Calculated properties

Q: What does DFT-PBEsol give for Cr4ZnSnC2 (chromium zinc tin carbide) (space group P-6m2)?
A: The formation energy is -0.01 eV/atom.